Calculated properties

Within r2SCAN meta-GGA, hexagonal SrZn₂Al₃ (P6/mmm) is found to have a ρ × λ (worst axis) of 11.3 ×10⁻¹⁶ Ω m².

Rh2Ta9S6 (P-62m) was studied in r2SCAN meta-GGA, where its ρ × λ (worst axis) equals 86.7 ×10⁻¹⁶ Ω m².